Simulation summary

[r2SCAN-D4//ωB97X-D3(BJ)] the gas-phase ion-pair formation e⁻ + Et2O → CH3CH2OCH2CH2⁺ (rearranged) + H⁻ + e⁻, parent molecule: diethyl ether (remark: not checked against measurements): thermochemical threshold energy at 0 K = 9.32 eV
[CCSD(T)//ωB97X-D3(BJ)] gas-phase dissociative ionization e⁻ + SiEt(OMe) → Si(OMe) + C2H5⁺ + 2 e⁻ (remark: not checked against measurements): thermochemical threshold energy at 0 K = 11.05 eV